Calculated properties

Crystal & Case & Theory & Remark & Most negative segregation energy among the sites, from the most stable site in bulk Mo (negative = attractive) [eV] \\
\hline
P at the Σ5 twist boundary on the (001) plane of bcc Mo & 1.01 at/nm² of solute & RPBE & the same calculation in r2SCAN missed its lab check & -1.58 \\